First-principles data

crystal & symmetry & theory & atomic volume [Å³ per atom] \\
\hline
ordered Cd$_{0.5}$Zn$_{0.5}$Al$_{0.5}$Ga$_{1.5}$O$_4$ & Cm, monoclinic & DFT-PBE & 11 \\